Relaxed structures from a DFT study of interstitial H near the interface of Al2O3 on Ge(001)

They can include metastable forms and reference structures, such as a clean host or a free molecule. Learned potentials proposed many of the starting structures, and made any amorphous part.

A periodic cell (Al52Ge96H5O90, charge +1), relaxed in HSE06:
243
Lattice="11.3521 0 0 0 11.3521 0 0.9681 0.4424 29.8057" pbc="T T T"
H 4.096 7.039 0.065
O 8.539 8.756 0.077
Ge 2.065 1.951 0.542
Ge 4.378 4.187 0.534
Ge 5.038 10.582 0.485
Ge 7.491 1.423 0.684
Ge 10.625 4.886 0.725
Ge 1.111 6.554 0.796
Ge 7.507 7.465 0.85
Ge 9.896 9.719 0.862
Ge 3.361 0.328 1.927
Ge 6.003 2.927 1.942
Ge 0.309 3.039 1.928
Ge 3.069 5.716 2.032
Ge 5.88 8.815 2.035
Ge 8.884 5.859 2.106
Ge 0.264 8.486 2.061
Ge 8.8 0.077 2.188
Ge 1.77 10.128 3.236
Ge 10.3 1.565 3.404
Ge 7.363 4.422 3.378
Ge 4.494 7.261 3.373
Ge 4.654 1.603 3.527
Ge 1.74 4.288 3.511
Ge 10.22 7.243 3.623
Ge 7.381 10.027 3.575
Ge 0.38 0.143 4.792
Ge 8.816 2.984 4.796
Ge 5.963 5.857 4.804
Ge 3.097 8.696 4.784
Ge 6.002 0.141 4.936
Ge 3.185 2.952 4.934
Ge 0.326 5.763 4.899
Ge 8.806 8.653 4.99
Ge 1.748 1.526 6.307
Ge 7.436 1.578 6.295
Ge 4.58 4.439 6.279
Ge 10.227 4.368 6.274
Ge 7.368 7.211 6.321
Ge 1.718 7.255 6.261
Ge 4.536 10.06 6.263
Ge 10.276 10.117 6.273
Ge 8.857 0.163 7.709
Ge 0.294 2.96 7.688
Ge 5.992 2.999 7.69
Ge 3.147 5.843 7.685
Ge 8.82 5.79 7.696
Ge 0.292 8.655 7.69
Ge 5.953 8.662 7.697
Ge 3.158 11.462 7.713
Ge 4.577 1.555 9.117
Ge 10.253 1.571 9.141
Ge 1.718 4.403 9.1
Ge 7.421 4.383 9.118
Ge 4.55 7.249 9.114
Ge 10.222 7.227 9.125
Ge 1.718 10.059 9.1
Ge 7.4 10.081 9.105
Ge 3.102 2.94 10.52
Ge 6 5.83 10.476
Ge 11.661 5.816 10.549
Ge 3.11 8.645 10.512
Ge 8.793 8.649 10.541
Ge 11.687 11.496 10.509
Ge 6.022 0.168 10.553
Ge 8.816 2.967 10.55
Ge 4.571 4.397 11.825
Ge 4.522 10.084 11.879
Ge 10.239 10.117 11.889
Ge 1.696 1.526 12.013
Ge 7.447 1.564 12.029
Ge 10.264 4.349 11.96
Ge 7.358 7.216 11.967
Ge 1.706 7.274 11.983
Ge 5.94 3.045 13.314
Ge 3.18 5.776 13.258
Ge 8.837 5.78 13.332
Ge 5.875 8.67 13.31
Ge 11.63 8.771 13.359
Ge 3.15 11.435 13.396
Ge 8.964 11.516 13.422
Ge 11.557 2.863 13.464
Ge 1.803 4.314 14.641
Ge 7.364 10.095 14.602
Ge 4.651 1.5 14.729
Ge 10.193 7.314 14.691
Ge 7.452 4.33 14.78
Ge 4.475 7.208 14.755
Ge 1.652 10.156 14.92
Ge 10.128 1.626 15.157
Ge 11.772 5.893 15.833
Ge 6.458 0.502 15.974
Ge 6.26 6.062 15.994
Ge 8.553 8.578 16.037
Ge 3.101 2.791 16.106
Ge 2.78 8.358 16.158
Ge 7.925 2.485 16.374
Ge 0.574 0.437 16.561
O 7.455 7.249 16.672
O 1.506 7.064 16.822
H 11.049 5.215 17.012
O 1.764 1.906 17.079
O 6.365 3.139 17.377
O 9.096 9.493 17.387
H 5.956 11.513 17.364
O 3.592 9.117 17.464
O 3.57 3.545 17.645
O 5.781 5.845 17.719
O 8.696 2.337 18.047
O 11.71 10.985 18.07
O 6.479 9.154 18.206
Al 5.242 4.221 18.394
Al 6.601 7.348 18.539
Al 1.834 3.142 18.565
Al 0.981 6.752 18.582
Al 4.785 9.173 18.685
O 1.673 5.083 18.805
Al 7.037 2.402 18.968
O 11.404 3.055 18.971
Al 8.344 9.362 18.99
O 5.779 1.257 19.214
O 1.255 8.316 19.187
O 10.743 6.203 19.328
O 8.134 7.569 19.392
Al 11.688 9.771 19.368
Al 9.858 2.223 19.521
O 5.059 7.672 19.568
O 6.593 3.936 19.737
O 4.354 4.772 19.823
O 10.057 9.156 19.837
O 4.451 10.386 19.923
Al 11.193 4.573 20.018
O 7.703 10.645 20.054
O 2.48 3.004 20.22
Al 6.02 11.279 20.215
O 8.104 1.876 20.33
Al 2.695 4.916 20.323
Al 9.777 7.428 20.323
O 10.261 0.697 20.542
O 9.755 3.734 20.663
O 1.351 10.687 20.688
Al 5.605 4.42 21.128
O 2.94 6.564 21.078
Al 3.088 10.467 21.074
Al 4.51 7.48 21.244
O 1.048 4.954 21.275
Al 8.556 11.661 21.328
Al 11.614 0.431 21.636
Al 8.388 3.118 21.58
O 5.637 6.117 21.7
O 11.152 7.365 21.723
O 8.761 6.97 21.82
Al 2.713 2.38 21.862
Al 1.38 6.598 21.917
O 3.433 0.642 22.012
O 3.508 8.979 21.992
O 6.233 11.492 21.997
O 4.556 3.289 22.055
O 6.227 8.5 22.126
O 0.96 1.879 22.321
O 7.256 4.209 22.336
Al 7.058 6.969 22.277
O 8.8 1.67 22.554
O 8.485 10.339 22.668
Al 4.883 0.587 23.06
Al 10.024 7.091 23.05
Al 6.743 9.877 23.088
O 11.249 10.879 23.141
O 2.568 3.236 23.491
O 1.696 6.687 23.582
Al 3.848 9.055 23.738
Al 4.288 3.447 23.794
O 5.094 10.371 23.886
Al 0.889 2.679 24.034
O 7.373 6.432 23.956
Al 9.737 10.239 23.953
Al 7.105 4.571 24.089
O 10.363 5.776 24.235
O 9.969 8.442 24.183
O 4.82 1.822 24.308
Al 8.861 1.82 24.262
O 10.287 2.878 24.422
O 4.412 7.603 24.418
O 5.295 4.758 24.52
Al 1.026 10.904 24.532
O 7.368 2.744 24.56
O 2.571 10.014 24.609
Al 12.109 5.908 24.715
O 7.121 9.122 24.835
O 1.307 1.22 25.041
O 9.014 11.556 24.986
O 0.863 4.224 25.175
Al 7.653 7.484 25.345
Al 9.926 4.378 25.384
Al 4.897 6.32 25.416
O 11.218 10.05 25.575
O 8.145 4.692 25.67
Al 10.71 8.245 25.933
Al 5.164 1.472 26.046
O 12.008 6.962 26.138
O 6.556 11.721 26.189
Al 7.302 3.21 26.305
Al 6.394 9.971 26.259
Al 3.213 10.157 26.314
O 3.715 0.569 26.444
O 9.029 7.635 26.421
O 6.344 6.888 26.462
Al 2.108 1.434 26.729
O 2.759 3.086 26.668
O 3.787 5.874 26.728
Al 8.385 11.663 26.718
O 5.66 2.973 26.818
O 8.503 2.126 26.912
Al 0.901 3.827 26.948
O 2.693 8.516 26.935
O 10.442 4.038 27.042
O 4.847 9.562 26.969
Al 2.144 6.812 27.248
O 1.692 10.972 27.215
O 7.886 9.952 27.325
Al 11.262 10.565 27.416
O 11.932 2.154 27.479
Al 3.454 4.34 27.617
O 10.706 8.902 27.645
O 9.974 11.724 27.566
Al 10.133 2.258 27.755
O 1.771 5.085 27.853
Al 8.981 8.682 27.94
Al 6.514 6.759 28.212
Al 3.819 8.664 28.332
O 6.195 5.246 28.949
O 8.002 7.476 28.915
O 2.606 1.354 29.021
O 2.683 7.274 28.957
O 5.292 7.829 29
H 5.552 10.499 28.955
Al 2.133 11.043 28.982
H 10.999 5.042 29.164
O 11.775 10.781 29.286
O 9.603 2.588 29.418
O 3.955 3.768 29.383
O 3.287 9.9 29.432
O 7.314 0.748 29.703

A periodic cell (Al52Ge96H5O90, charge -1), relaxed in HSE06:
243
Lattice="11.3521 0 0 0 11.3521 0 0.9681 0.4424 29.8057" pbc="T T T"
O 8.433 8.742 0.044
Ge 2.062 1.943 0.532
Ge 4.4 4.269 0.467
Ge 5.047 10.545 0.46
Ge 7.473 1.428 0.688
Ge 10.616 4.876 0.772
Ge 1.08 6.557 0.824
Ge 9.77 9.633 0.783
Ge 7.109 7.022 0.874
H 6.043 5.851 1.141
Ge 3.357 0.298 1.897
Ge 0.324 3.031 1.947
Ge 5.997 2.973 1.91
Ge 3.094 5.77 1.962
Ge 0.19 8.493 2.039
Ge 5.93 8.799 1.979
Ge 8.871 5.874 2.112
Ge 8.805 0.051 2.151
Ge 1.739 10.114 3.207
Ge 4.487 7.305 3.326
Ge 10.287 1.55 3.386
Ge 7.383 4.407 3.382
Ge 4.646 1.613 3.479
Ge 1.781 4.329 3.471
Ge 7.368 10.028 3.542
Ge 10.2 7.241 3.627
Ge 0.37 0.136 4.776
Ge 8.811 2.965 4.798
Ge 5.946 5.865 4.76
Ge 3.076 8.69 4.764
Ge 5.992 0.147 4.898
Ge 3.181 2.957 4.904
Ge 0.328 5.76 4.875
Ge 8.787 8.661 4.978
Ge 4.523 10.068 6.232
Ge 1.745 1.53 6.282
Ge 7.425 1.562 6.286
Ge 4.582 4.441 6.252
Ge 10.23 4.364 6.256
Ge 7.35 7.207 6.298
Ge 1.708 7.251 6.25
Ge 10.267 10.113 6.263
Ge 3.154 0.115 7.695
Ge 8.85 0.157 7.702
Ge 0.296 2.961 7.675
Ge 5.989 3.001 7.673
Ge 3.146 5.839 7.668
Ge 8.816 5.791 7.673
Ge 0.286 8.652 7.681
Ge 5.942 8.666 7.674
Ge 4.573 1.558 9.103
Ge 10.25 1.571 9.128
Ge 1.719 4.403 9.09
Ge 7.421 4.384 9.103
Ge 10.215 7.224 9.114
Ge 4.546 7.252 9.098
Ge 1.715 10.062 9.086
Ge 7.393 10.075 9.095
Ge 6.019 0.17 10.542
Ge 3.103 2.943 10.514
Ge 8.816 2.97 10.541
Ge 6 5.834 10.463
Ge 11.659 5.817 10.541
Ge 3.108 8.648 10.502
Ge 8.79 8.647 10.536
Ge 11.686 11.498 10.5
Ge 4.574 4.402 11.819
Ge 4.522 10.084 11.874
Ge 10.239 10.119 11.883
Ge 1.696 1.527 12.008
Ge 7.447 1.567 12.021
Ge 10.264 4.351 11.957
Ge 7.358 7.214 11.963
Ge 1.706 7.276 11.977
Ge 5.945 3.052 13.311
Ge 3.183 5.78 13.257
Ge 8.838 5.782 13.333
Ge 5.876 8.671 13.307
Ge 11.633 8.775 13.357
Ge 3.152 11.438 13.394
Ge 8.965 11.519 13.418
Ge 11.56 2.865 13.464
Ge 1.808 4.317 14.645
Ge 7.365 10.098 14.6
Ge 4.656 1.506 14.726
Ge 10.196 7.319 14.69
Ge 7.46 4.328 14.788
Ge 4.481 7.208 14.759
Ge 1.66 10.158 14.923
Ge 10.135 1.624 15.16
Ge 11.777 5.899 15.836
Ge 6.46 0.505 15.974
Ge 6.269 6.065 16.003
Ge 8.557 8.584 16.038
Ge 3.11 2.796 16.113
Ge 2.789 8.36 16.164
Ge 7.939 2.482 16.387
Ge 0.585 0.438 16.57
O 7.465 7.253 16.675
O 1.512 7.065 16.828
H 11.052 5.219 17.013
O 1.775 1.911 17.091
O 6.389 3.144 17.385
O 9.1 9.501 17.387
H 5.951 11.509 17.36
O 3.603 9.113 17.475
O 3.59 3.544 17.652
O 5.794 5.85 17.729
O 8.714 2.331 18.063
O 11.725 10.984 18.078
O 6.483 9.152 18.215
Al 5.261 4.222 18.408
Al 1.849 3.147 18.582
Al 0.998 6.749 18.594
Al 6.607 7.352 18.56
Al 4.792 9.171 18.703
O 1.699 5.086 18.809
Al 7.06 2.403 18.984
O 11.417 3.057 18.988
Al 8.367 9.362 18.999
O 5.811 1.244 19.198
O 1.27 8.318 19.189
O 10.759 6.196 19.334
O 8.154 7.569 19.39
Al 11.708 9.775 19.385
Al 9.872 2.215 19.552
O 5.068 7.675 19.59
O 6.601 3.935 19.738
O 4.372 4.774 19.833
O 10.078 9.15 19.835
O 4.467 10.392 19.932
Al 11.204 4.57 20.039
O 7.729 10.644 20.058
O 2.499 3.007 20.231
Al 6.046 11.276 20.218
Al 2.716 4.921 20.338
Al 9.799 7.426 20.338
O 8.119 1.882 20.354
O 10.273 0.693 20.567
O 9.773 3.73 20.688
O 1.367 10.691 20.697
Al 5.629 4.42 21.147
O 2.96 6.567 21.094
Al 3.106 10.474 21.092
O 1.069 4.957 21.278
Al 4.534 7.492 21.283
Al 8.546 11.656 21.371
Al 8.414 3.11 21.62
Al 11.628 0.431 21.667
O 5.663 6.12 21.701
O 11.167 7.358 21.726
O 8.782 6.965 21.816
Al 2.731 2.384 21.881
Al 1.398 6.598 21.935
O 3.464 0.651 22.007
O 3.516 8.988 22.002
O 6.285 11.525 21.985
O 4.573 3.291 22.065
O 6.257 8.502 22.116
O 0.981 1.884 22.331
O 7.268 4.213 22.334
Al 7.082 6.969 22.292
O 8.823 1.665 22.583
O 8.509 10.327 22.69
Al 4.923 0.592 23.05
Al 10.036 7.086 23.067
Al 6.773 9.848 23.13
O 11.284 10.876 23.165
O 2.589 3.236 23.503
O 1.706 6.682 23.593
Al 4.311 3.441 23.817
Al 3.855 9.067 23.762
O 5.116 10.368 23.844
O 7.417 6.433 23.955
Al 9.774 10.231 23.989
Al 0.91 2.682 24.067
Al 7.118 4.582 24.1
O 10.384 5.764 24.233
O 9.993 8.435 24.187
O 4.839 1.808 24.308
Al 8.875 1.825 24.302
O 4.423 7.578 24.346
O 10.306 2.884 24.428
O 7.379 2.758 24.548
O 5.308 4.764 24.514
O 2.592 10.014 24.643
Al 1.048 10.905 24.585
Al 12.124 5.914 24.74
O 7.134 9.107 24.845
O 9.033 11.552 24.991
O 1.325 1.227 25.064
O 0.884 4.227 25.188
Al 9.937 4.382 25.397
Al 4.88 6.333 25.418
Al 7.653 7.46 25.389
O 11.202 10.053 25.582
O 8.158 4.694 25.669
Al 10.687 8.239 25.972
Al 5.183 1.438 26.052
O 12.01 6.973 26.147
O 6.589 11.706 26.171
Al 7.308 3.215 26.308
Al 6.436 9.952 26.3
O 6.314 6.874 26.431
O 9.033 7.638 26.443
Al 3.242 10.143 26.374
O 3.719 0.575 26.464
O 2.766 3.097 26.699
O 3.739 5.871 26.691
Al 8.405 11.648 26.728
Al 2.126 1.439 26.785
O 5.675 2.939 26.799
O 8.532 2.126 26.862
O 4.874 9.597 26.942
Al 0.918 3.834 26.97
O 10.455 4.047 27.047
O 2.754 8.502 26.966
O 1.688 10.965 27.221
Al 2.135 6.831 27.275
O 7.923 9.948 27.34
Al 11.258 10.553 27.447
O 11.933 2.163 27.489
Al 3.462 4.363 27.647
O 9.988 11.736 27.572
O 10.716 8.891 27.663
Al 10.139 2.262 27.758
O 1.769 5.092 27.879
Al 8.986 8.667 28.072
Al 6.349 6.795 28.23
Al 3.867 8.609 28.436
O 6.043 5.147 28.729
O 7.957 7.376 28.854
H 5.552 10.491 28.923
O 2.576 1.348 29.009
O 2.544 7.319 28.979
O 5.242 7.791 29.041
Al 2.11 11.026 29
H 11.002 5.022 29.209
O 11.755 10.768 29.294
O 9.572 2.594 29.404
O 3.922 3.757 29.405
O 3.287 9.92 29.446
O 7.277 0.781 29.698

A periodic cell (Al52Ge96H5O90, charge -1), relaxed in HSE06:
243
Lattice="11.3521 0 0 0 11.3521 0 0.9681 0.4424 29.8057" pbc="T T T"
H 4.212 7.117 0.043
O 8.381 8.906 0.024
Ge 2.106 1.929 0.535
Ge 4.438 4.303 0.513
Ge 5.132 10.51 0.511
Ge 7.498 1.432 0.705
Ge 10.631 4.871 0.79
Ge 1.107 6.561 0.82
Ge 9.752 9.671 0.775
Ge 6.773 6.526 0.906
Ge 3.397 0.271 1.907
Ge 0.349 3.012 1.942
Ge 6.046 2.999 1.928
Ge 6.108 8.693 1.912
Ge 3.095 5.769 2.046
Ge 0.182 8.503 2.015
Ge 8.85 5.887 2.077
Ge 8.832 0.072 2.183
Ge 1.751 10.104 3.209
Ge 4.537 7.348 3.342
Ge 10.312 1.561 3.414
Ge 7.441 4.401 3.423
Ge 4.671 1.617 3.474
Ge 1.771 4.302 3.497
Ge 7.396 10.012 3.541
Ge 10.205 7.23 3.603
Ge 0.392 0.131 4.784
Ge 8.836 2.952 4.841
Ge 5.968 5.861 4.766
Ge 3.089 8.689 4.777
Ge 6.008 0.134 4.89
Ge 3.208 2.952 4.914
Ge 0.33 5.765 4.878
Ge 8.818 8.658 4.98
Ge 4.536 10.07 6.239
Ge 1.766 1.526 6.29
Ge 7.438 1.539 6.298
Ge 4.605 4.441 6.259
Ge 10.25 4.368 6.277
Ge 1.722 7.244 6.257
Ge 7.372 7.207 6.3
Ge 10.29 10.106 6.272
Ge 3.172 0.115 7.706
Ge 8.867 0.144 7.714
Ge 0.317 2.96 7.684
Ge 6.006 2.993 7.678
Ge 3.163 5.833 7.673
Ge 8.829 5.793 7.686
Ge 0.304 8.645 7.69
Ge 5.959 8.664 7.675
Ge 4.589 1.558 9.113
Ge 10.265 1.568 9.132
Ge 1.737 4.4 9.099
Ge 7.435 4.379 9.108
Ge 4.561 7.249 9.1
Ge 10.228 7.224 9.126
Ge 1.731 10.058 9.093
Ge 7.406 10.068 9.105
Ge 6.033 0.166 10.549
Ge 3.118 2.94 10.524
Ge 8.829 2.966 10.546
Ge 6.013 5.831 10.466
Ge 11.672 5.813 10.546
Ge 3.123 8.644 10.507
Ge 8.801 8.643 10.546
Ge 0.347 11.494 10.504
Ge 4.586 4.401 11.826
Ge 4.533 10.082 11.878
Ge 10.25 10.118 11.888
Ge 1.707 1.524 12.013
Ge 7.459 1.565 12.026
Ge 10.275 4.348 11.961
Ge 7.368 7.21 11.97
Ge 1.717 7.274 11.98
Ge 5.955 3.049 13.316
Ge 3.193 5.778 13.26
Ge 8.847 5.777 13.337
Ge 5.885 8.669 13.311
Ge 11.641 8.772 13.36
Ge 3.162 11.435 13.398
Ge 8.975 11.517 13.423
Ge 11.569 2.861 13.467
Ge 1.815 4.315 14.646
Ge 7.372 10.096 14.604
Ge 4.663 1.504 14.73
Ge 10.204 7.315 14.694
Ge 7.467 4.327 14.792
Ge 4.487 7.208 14.761
Ge 1.665 10.157 14.924
Ge 10.141 1.623 15.162
Ge 11.784 5.894 15.838
Ge 6.467 0.504 15.977
Ge 6.272 6.062 16.002
Ge 8.562 8.579 16.04
Ge 3.113 2.793 16.114
Ge 2.792 8.358 16.163
Ge 7.945 2.48 16.384
Ge 0.587 0.435 16.569
O 7.465 7.251 16.68
O 1.516 7.064 16.832
H 11.062 5.214 17.018
O 1.775 1.91 17.093
O 6.384 3.143 17.386
O 9.1 9.497 17.393
H 5.963 11.505 17.363
O 3.597 9.114 17.478
O 3.584 3.546 17.655
O 5.79 5.849 17.729
O 8.71 2.331 18.066
O 11.72 10.985 18.079
O 6.481 9.152 18.217
Al 5.256 4.222 18.405
Al 1.844 3.147 18.577
Al 0.992 6.751 18.593
Al 6.605 7.35 18.555
Al 4.789 9.171 18.7
O 1.69 5.086 18.813
Al 7.054 2.406 18.982
O 11.412 3.057 18.986
Al 8.357 9.361 18.999
O 5.798 1.256 19.211
O 1.26 8.318 19.194
O 10.754 6.199 19.337
O 8.146 7.569 19.394
Al 11.697 9.776 19.383
Al 9.867 2.217 19.548
O 5.063 7.674 19.587
O 6.599 3.94 19.738
O 4.365 4.773 19.832
O 10.068 9.154 19.842
O 4.459 10.396 19.925
Al 11.201 4.571 20.036
O 7.718 10.646 20.057
O 2.488 3.007 20.231
Al 6.035 11.281 20.218
Al 2.709 4.92 20.338
Al 9.793 7.427 20.337
O 8.112 1.882 20.354
O 10.266 0.692 20.563
O 9.769 3.729 20.686
O 1.353 10.692 20.699
Al 5.622 4.419 21.142
O 2.953 6.563 21.1
Al 3.094 10.478 21.078
O 1.061 4.956 21.282
Al 4.526 7.489 21.277
Al 8.548 11.656 21.362
Al 8.41 3.108 21.618
Al 11.614 0.427 21.67
O 5.656 6.118 21.7
O 11.159 7.36 21.735
O 8.775 6.963 21.811
Al 2.715 2.381 21.877
Al 1.389 6.596 21.938
O 3.449 0.652 22.001
O 3.502 8.99 21.984
O 6.263 11.513 21.99
O 4.566 3.289 22.06
O 6.242 8.501 22.115
O 0.968 1.878 22.337
O 7.265 4.211 22.334
Al 7.076 6.97 22.281
O 8.82 1.661 22.581
O 8.492 10.326 22.682
Al 4.901 0.593 23.049
Al 10.023 7.08 23.068
Al 6.75 9.862 23.115
O 11.255 10.875 23.17
O 2.58 3.233 23.5
O 1.693 6.679 23.599
Al 3.829 9.072 23.738
Al 4.301 3.44 23.806
O 5.088 10.37 23.847
O 7.415 6.436 23.946
Al 9.744 10.221 23.989
Al 0.901 2.679 24.07
Al 7.115 4.582 24.097
O 10.37 5.755 24.232
O 9.947 8.423 24.198
O 4.832 1.811 24.305
Al 8.87 1.815 24.3
O 4.396 7.585 24.326
O 10.298 2.877 24.432
O 7.376 2.753 24.543
O 5.3 4.765 24.499
O 2.563 10.021 24.617
Al 1.012 10.908 24.589
Al 12.108 5.908 24.741
O 7.112 9.127 24.837
O 9.011 11.541 24.994
O 1.313 1.226 25.071
O 0.883 4.223 25.191
Al 9.928 4.375 25.401
Al 4.855 6.329 25.376
Al 7.67 7.493 25.353
O 11.188 10.034 25.593
O 8.145 4.689 25.676
Al 5.172 1.447 26.049
Al 10.659 8.229 26
O 11.984 6.956 26.155
O 6.564 11.701 26.184
Al 7.306 3.199 26.299
Al 6.411 9.952 26.303
Al 3.201 10.162 26.332
O 3.714 0.569 26.447
O 6.298 6.896 26.375
O 9.006 7.641 26.459
O 2.78 3.105 26.712
O 3.735 5.885 26.673
Al 8.394 11.637 26.739
Al 2.128 1.448 26.796
O 5.673 2.945 26.794
O 8.527 2.116 26.864
O 2.679 8.514 26.932
O 4.833 9.555 26.939
Al 0.923 3.838 26.977
O 10.454 4.042 27.047
O 1.685 10.968 27.215
Al 2.126 6.812 27.263
O 7.89 9.937 27.35
O 11.938 2.168 27.497
Al 11.252 10.54 27.465
O 9.987 11.73 27.561
Al 3.491 4.369 27.67
O 10.702 8.877 27.689
Al 10.141 2.255 27.758
O 1.778 5.097 27.879
Al 6.45 6.719 28.113
Al 8.968 8.686 28.155
Al 3.798 8.657 28.337
O 5.891 5.184 28.676
O 7.946 7.323 28.842
O 5.29 7.845 28.934
O 2.608 1.348 28.994
O 2.67 7.279 28.967
H 5.57 10.5 28.98
Al 2.117 11.04 28.999
H 11.05 5.01 29.215
O 11.769 10.79 29.292
O 9.582 2.594 29.402
O 3.926 3.761 29.43
O 3.286 9.906 29.421
O 7.298 0.792 29.71
